First-principles data

compound	symmetry	case	theory	remark	result	experiment
Si$_{3}$CoPt$_{4}$	C2/m	in the Fe$_{3}$CoPt$_{4}$ lattice	GGA-PBEsol	-	density of states N(E) averaged over approximately E$_{F}$ ± 0.2 eV 0.476 states/eV per atom	-
FrLi$_{3}$S$_{2}$	P$\bar{3}$m1	-	r2SCAN meta-GGA	-	directionally averaged hole effective mass (harmonic mean) 2.766 m₀	-
Hf2ZrSnTe6S2	P2/m	on the lattice of Hf2TiSnTe6S2	TM	-	density of states N(E) averaged over approximately E$_{F}$ ± 0.4 eV 0.278 states/eV per atom	-
LiNO3	R-3c	+1% uniaxial strain along [1-100]	GGA-PBEsol	-	avg. transverse strain ε$_{T}$ -0.217 %	-
Cd₄Hg₂SeSTe₄	C222	under biaxial strain of +1% in the (001) plane	CAM-B3LYP	-	calculated minimum direct band gap 3.089 eV	-
SnGeO4	I-4	-	CAM-B3LYP	-	calculated VBM–CBM gap 7.73 eV	-
Ag2GeS3	Cc	+1.5% biaxial strain in the (001) plane	GGA-PBEsol	-	a 6.802 Å; lattice parameter b 12.28 Å; lattice parameter c 6.580 Å; mass density 4.866 g/cm3; average nearest-neighbor distance ⟨d$_{NN}$⟩ 2.321 Å; shortest Ag–X distance (X in the first shell) 2.484 Å	unstrained Ag2GeS3 (orthorhombic, Cmc21): density = 4.82 g/cm³ (experimental)
Zr$_{2}$Mn$_{3}$Ga	R$\bar{3}$m	at 5 GPa	GGA-PBEsol	-	mean atomic volume 14.0 Å^3/atom	-
C$_{8}$H$_{5}$ClN$_{4}$	P$\bar{1}$	at 4.5 GPa	r2SCAN+D3(BJ)	-	directionally averaged hole effective mass (harmonic mean) 1.161 m₀	-
Bi$_{3}$O$_{4}$Br	P4/mmm	-	LAK	-	directionally averaged hole effective mass (harmonic mean) 3.114 m₀	-
Hg3AsI3	Pm	-	r2SCAN meta-GGA	-	polycrystalline transverse sound velocity 0.873 km s⁻¹; Debye temperature from elastic wave velocities 87.19 K	-
Pt$_{2}$NiAl$_{3}$	R3m	-	PET-OMat-S (machine-learned potential)	without LO-TO splitting	highest optical phonon frequency at Γ 312 1/cm	-